Calculated properties

Task: estimate the DFT-PBEsol result for BiAg2SbF8 (I4/mmm).
Answer: θD^el 259.1 K

Task: estimate the optB88-vdW result for LuYLi2S4 (I-4m2).
Answer: θD^el 381.4 K

Task: estimate the DFT-r2SCAN result for La3Ga4 (Immm).
Answer: θD^el 261.0 K

Q: What does DFT-PBEsol give for Al9NbTi2 (Immm)?
A: The θD^el is 663.8 K.